- a-InZnO (In:Zn = 1:1), O atom (bonded to 3 In; 3.52 Å from the defect) at interstitial H (charge -1; as a hydroxyl; nearest metals Zn at 2.5 Å, In at 2.6 Å, In at 2.8 Å, Zn at 2.8 Å and In at 3.5 Å): r²SCAN (remark: not checked against measurements; a learned potential made the glass; it may ionize in a larger cell; metals trap two of the electrons, and in HSE06 such forms are almost never as stable as charge +1; includes a lasting rearrangement of the glass; without the cell's charged background, about 0.2 eV higher per unit of positive charge; with the core hole its sign may differ) initial-state O 1s binding-energy shift (relative to its element's mean in the defect-free film) 0.09 eV, initial-state O 1s binding-energy shift (relative to the same atom without the defect) 0.11 eV
- SiH(NMe2)3 adsorbed on Si(111), with one Cl on each top Si atom, associative (non-dissociative) adsorption at 0.87 nm⁻²: r2SCAN+rVV10 (remark: the gap nearly closes, so it's sensitive to the cell and method) deformation energy of the surface 0.00 eV, deformation energy of the adsorbate 0.01 eV, interaction energy of the deformed adsorbate and surface -0.48 eV, nonlocal dispersion term of the adsorption energy -0.37 eV
- the reaction Ni(CH3CH(CH2)CH3)Cl* → Ni(CH3C(CH2)CH3)Cl* + H* on Al-terminated Ni2Al3(10-11): r2SCAN+rVV10//rev-vdW-DF2 (remark: the same calculation in rev-vdW-DF2 missed its lab check; the barrier may be too low, as DFT didn't follow the whole path) activation barrier from the adsorbed reactant 0.24 eV
- the gas-phase ligand exchange ZrF4 + SiH2Cl2 → ZrHF3 + SiHCl2F: CCSD(T)//ωB97X-D3(BJ) (remark: not checked against measurements; its basis overbinds saddles with such heavy atoms, so the barrier is probably too low) transition-state enthalpy at 298 K (relative to the separated reactants, singlet path, step 2 of 2) 63.1 kJ/mol
- Ti5Si3 (space group P63/mcm), interstitial Ge: PBEsol on r2SCAN geometries (remark: not checked against measurements; it pushes an atom of Si off its site) solution energy (against bulk Ge) -0.36 eV
- SiN(CH3)2 adsorbed on Ru/Si-terminated CsCl-type RuSi(110) precovered with 6.2 C per nm², surface cell area 0.97 nm²: r2SCAN+rVV10//rev-vdW-DF2 (remark: the same calculation in rev-vdW-DF2 missed its lab check on clean surfaces; the surface itself rearranges; the layer rearranges into a higher form than its reference, and a lower one may exist; an adsorbed state may be short-lived; may include a further rebuilding of the surface) formation energy (against CH4(g), NH3(g), SiH4(g) and H2(g)) 1.41 eV, change in adsorption energy from the clean surface (positive if weaker) 0.87 eV
- CdTe (space group F-43m) doped with 9.0×10²⁰ cm⁻³ Li occupying 6.25% of the Cd sublattice, ordered doping with neutral centers, lattice parameters constrained to undoped r2SCAN+rVV10 values, excluding spin-orbit coupling: HSE06 on r2SCAN geometries (remark: not checked against measurements) band velocity relative to the undoped band's (corrected for the array's band folding, at the Fermi surface) 0.96, spectral weight kept by the unfolded band (at the Fermi surface) 97 %, share of the band on Li (at the Fermi surface) 0.5 %, share of the band on the replaced atom before doping (at the Fermi surface) 1.0 %
- amorphous InGaZnO4 cooled from the melt at 3 K/ps, Zn atom (bonded to 4 O; 3.00 Å from the defect) at interstitial H (charge -1; as H on metal; nearest metals Zn at 1.6 Å, Ga at 1.7 Å, Zn at 3.0 Å, Ga at 3.2 Å and In at 3.3 Å): HSE06 on r2SCAN geometries (remark: such values missed their lab check; a learned potential made the glass; usually not the lowest form at this charge) quadrupole coupling C_Q of ⁶⁷Zn 27.3 MHz
- gas-phase protolysis Co(Me-amd)2 + N2H4 → Co(Me-amd)(NH2NH) + HMe-amd, HMe-amd: N,N'-dimethylacetamidine, Me-amd: N,N'-dimethylacetamidinate: PBE0-D3(BJ)//ωB97X-D3(BJ) (remark: the same calculation in ωB97M-V missed its lab check on transition metals' reaction enthalpies; a ground state's spin is unsure) reaction enthalpy at 298 K 76.6 kJ/mol
- polar orthorhombic (Pca21) HfO2 with Gd on 6.25% of the cation sites and compensating vacancies on 1.56% of the O sites, clamped to the polar phase's (111) plane at -3% biaxial strain, in its own lowest orientation, one quasi-random Hf30Gd2O63 cell: HSE06 on r2SCAN+rVV10 geometries (remark: not checked against measurements; 4f levels left out) computed band gap (counting any defect levels) 5.49 eV
- single Al atom adsorbed on the Se side of free-standing 2H Janus MoSSe monolayer: HSE (remark: such sites, shapes and spins missed their lab check) net spin moment (charge +1) 0.0 μB, distance from the Al atom to its nearest neighbour, Se (charge +1) 2.74 Å, height of the Al atom above the sheet's outer atomic plane (charge +1) 1.98 Å, Bader charge of the Al atom (charge +1) 0.90 e, net spin moment (charge 0) 1 μB, distance from the Al atom to its nearest neighbour, Se (charge 0) 2.70 Å
- single Ir impurity atom in a borosilicate glass of composition four B to 15 Si, average of the lowest-energy sites of the cells: r2SCAN+rVV10 on r2SCAN geometries (remark: not checked against measurements; the glass is a bond-switching model) transition level above valence band (+2/+1) 1.11 eV, transition level above valence band (+1/0) 2.16 eV, transition level above valence band (0/-1) 4.19 eV
- Gd-doped antipolar orthorhombic Pbca Hf0.5Zr0.5O2 with 12.5% Gd on the cation sites and 3.12% charge-compensating O vacancies on the O sites, epitaxial constraint: polar phase (111), biaxial strain 0%, orientation of lowest energy for this phase, 1 SQS, Hf14Zr14Gd4O62: r2SCAN+rVV10 mean Bader charge of Gd 2.21 e, mean Bader charge of Hf 2.72 e, mean Bader charge of Zr 2.68 e, mean Bader charge of O -1.36 e
- non-crystalline HfO2 with F, in reconstructed form, recoil ejection of F from the surface, F sitting 1.66 Å below the top atom, 2-fold coordinated to substrate Hf, one run after a 10.02 eV kick straight out along the normal, lateral cell area 1.19 nm², 0 K: r2SCAN molecular dynamics (remark: a learned potential made the glass) greatest force pulling the F back 4.32 eV/Å, rise of the F at the greatest force 0.98 Å, angle of its flight from the normal (as the F comes clear) 9 degrees, kinetic energy of its lateral motion (as the F comes clear) 0.04 eV, kinetic energy of the slab (as the F comes clear) 0.97 eV, largest displacement in the slab (as the F comes clear) 1.06 Å
- β-ZrF4(100) with one extra ZrF4 unit, reaction Zr* + 4 F* + CH3COOH(g) → ZrF3(CH3COO)(g) + HF(g) at the added Zr atom (originally bonded to 6 F), 1.54 nm² surface cell: ωB97M-V//r2SCAN+rVV10 (remark: r2SCAN+rVV10 missed its lab check on which materials etch) overall reaction energy per atom removed 2.14 eV
- vanadium on Mo's site beside O on Te's site in free-standing monolayer 2H-MoTe2: HSE (remark: such sites, shapes and spins missed their lab check) distance from the V atom to its nearest neighbour, O (charge +1) 1.91 Å, Bader charge of the V atom (charge +1) 1.27 e, distance from the O atom to its nearest neighbour, V (charge +1) 1.91 Å, Bader charge of the O atom (charge +1) -1.17 e, net spin moment (charge 0) 1 μB, distance from the V atom to its nearest neighbour, O (charge 0) 1.89 Å
- interstitial C atom in the vicinity of the a-Al2O3/a-InGa3Zn2O8 interface, 0.8 Å into the amorphous InGa3Zn2O8 from interface 2, bonded to 1 Ga + 2 O at charge +2, bonded to 1 Ga + 1 In + 1 O at charge 0, Fermi level at the VBM of amorphous InGa3Zn2O8, against graphite: HISS (remark: one site in one model; includes a wider rearrangement of the stack; not checked against measurements) formation energy (charge +2) -4.94 eV
- amorphous sp²-bonded BN, reaction B-N + HBr → B-Br + H-N of one molecule with one B-N bond, at one 1.46 Å bond picked as typical, with the attacked B bonded to 3 N, and the leaving N to 3 B at angles of 121° and 129° to the bond: rev-vdW-DF2 on r2SCAN+rVV10 geometries (remark: the same calculation in r2SCAN+rVV10 missed its lab check on reaction energies; the glass is a bond-switching model; the molecule splits at another bond first; the attacked bond doesn't fully break) reaction energy (from the free gas and the empty glass, negative if favourable) 0.28 eV
- Ru(0001) surface with a 1/4 ML p(2×2) oxygen adlayer in hcp hollow sites, C atom (in CH3; bonded to 3 H, and to Ru of the surface) of the adsorbed product of the step InMe3 → InMe2* + Me*, areal coverage of 0.99 per square nanometer: PBEsol ΔSCF on r2SCAN+rVV10 geometries (remark: its lab check passed, but had no case like this; the product may have lower forms) core-level C 1s binding energy (from the Fermi level, calibrated to one measured line) 283.24 eV
- substrate-free ultrathin film of anatase-type TiO2 (parent space group I41/amd, (101) orientation, 6 cation layers), 2×1 cell, bare, doped with 1 N for O and 1 F for O per 39 Å² cell, dopants in the middle layers: r2SCAN+rVV10 (remark: not checked against measurements) solution energy (taking up HF and NH3 and giving off H2O) 1.523 eV per N, magnitude of the change on doping in the vacuum-level step 0.00 eV
- niobium silicide (NbSi2) (space group P6222, #180), Cu_Si: optB86b-vdW on r2SCAN geometries (remark: not checked against measurements) solution energy (against bulk Cu and bulk Si) 1.11 eV
- Si_Hf at the 180° domain wall on (010) in polar orthorhombic Hf0.5Zr0.5O2 (space group Pca2_1), tetragonal pattern retained, polar layers in registry, alternating cation planes along c, -2% biaxial strain perpendicular to the polar axis, charge state 0, defect at fractional (0, 0, 0) of the non-polar parent, 53 Å² of wall area per defect: HSE06 on r2SCAN+rVV10 geometries (remark: not checked against measurements) size of its energy difference between the two domains 0.003 eV
- SiH3SiHSiH3* on CH2CHCH2-precovered Ni-terminated δ-Ni2Si(100) (cell axes ordered b < a < c, 2.9 CH2CHCH2 per nm²), surface cell area 1.05 nm²: RPBE//rev-vdW-DF2 (remark: the same calculation in rev-vdW-DF2 missed its lab check on clean surfaces; the layer rearranges into a higher form than its reference, and a lower one may exist; an adsorbate has partly split; an adsorbed state may be short-lived; a bond is so stretched that an adsorbate may be little more than its pieces) change in adsorption energy from the clean surface (positive if weaker) 2.46 eV
- bixbyite In2O3, (Ti_In + Si_In) complex, charge +2, C1 symmetry, local vibrational mode: the 3rd highest of 5 found about its light atoms: r²SCAN (remark: its lab check passed, but had no case like this) isotope shift of the harmonic wavenumber (³⁰Si in place of ²⁸Si at the defect's Si) -10.8 cm-1, isotope shift of the harmonic wavenumber (¹⁸O in place of ¹⁶O at an O 1.69 Å from the defect's Si) -9.2 cm-1
- amorphous mixed oxide of indium, gallium and zinc in the atomic proportions 1:4:1, O atom (bonded to 1 In and 2 Ga; 2.58 Å from the defect) at interstitial H (charge -1; as H on metal; nearest metals Ga at 1.5 Å, Ga at 2.6 Å, Ga at 2.6 Å, In at 2.9 Å and Zn at 3.2 Å): LAK on r2SCAN geometries (remark: such values missed their lab check; a learned potential made the glass; usually not the lowest form at this charge; includes a lasting rearrangement of the glass) quadrupole coupling C_Q of ¹⁷O 4.93 MHz
- rutile TiO2 codoped with 2 La_Ti and 1 W_Ti per 16 f.u., most stable of the configurations considered, sp. gr. P1, a ≤ b (ideal rutile axes), single domain at 0 K, cell fixed at its stress-free shape and volume: r2SCAN+rVV10 with PBEsol's Born charges and ε∞ (remark: this method missed its lab check; the rutile cell is partly reconstructed; the rutile cell can't hold a distortion that may lower it; the cell is polar, so this may be a frozen ferroelectric's response; undoped rutile TiO2 comes out much too soft) mean static permittivity 54.1, static permittivity along a 57.4, static permittivity along b 51.1, static permittivity along c 53.7
- an O vacancy with added 2 H near the interface of amorphous Al2O3 on amorphous SiO2, 0.5 Å into the amorphous SiO2 from interface 1: r²SCAN (remark: one site in one model; this method missed its lab check) O-H bond length (charge state +2) 0.988 Å, harmonic O-H stretch wavenumber (charge state +2) 3283 cm-1, anharmonic O-H stretch wavenumber (charge state +2) 2993 cm-1, harmonic O-D stretch wavenumber (charge state +2) 2390 cm-1, anharmonic O-D stretch wavenumber (charge state +2) 2237 cm-1
- amorphous mixed oxide of indium, gallium and zinc in the atomic proportions 2:1:2, metal with a share of the trapped electrons at an O vacancy (charge 0): HSE06 ΔSCF on r2SCAN geometries (remark: not checked against measurements; a learned potential made the glass; some sites may ionize in a larger cell) core-level In 3d binding-energy shift (relative to its element's mean in the defect-free film, mean over the 5 sites where it's bonded to 5 O) -0.45 eV
- hafnium zirconium oxide (HfZrO4) (space group Pc, #7), (Sr_Hf + N_O) complex, polar orthorhombic phase, Hf and Zr in alternate (001) planes, charge +2, spin 1/2, on the O site with 2 Hf and 1 Zr at a mean 2.11 Å, about C1 symmetry, nucleus: Zr with 7 O at 2.05 to 2.44 Å, 3.3 Å from the atom with the most spin: DD-PBE0 on HSE06 geometries (remark: the isotropic part is numerically unsure by about 3 MHz; the isotropic part lacks core polarization) isotropic ⁹¹Zr hyperfine coupling a -14.5 MHz
- tetragonal SrTiO3(001) with a SrO top layer, initially bare, after 9.9 HBr per nm² are adsorbed, 1.21 nm² surface cell: r2SCAN+rVV10 (remark: a lower structure may exist; a rebuilt layer, which a real surface needn't reach) number of broken back bonds in the cell 33
- the gas-phase dissociative electron attachment e⁻ + SiMe2F(NHSiMe3) → SiMeF(NHSiMe3) + CH3⁻: CCSD(T)//ωB97X-D3(BJ) (remark: not checked against measurements) thermochemical threshold energy at 0 K 4.03 eV
- 4H-SiC (space group P63mc), Al on Si's site next to Al on Si's site, on the hexagonal site of Si and the hexagonal site of Si, net spin 1 μB at charge -1 and 0 μB at charge -2: HISS (remark: the pair isn't bound at some charges; this method missed its lab check) transition level above valence band (-1/-2) 1.02 eV, transition level below conduction band (-1/-2) 2.66 eV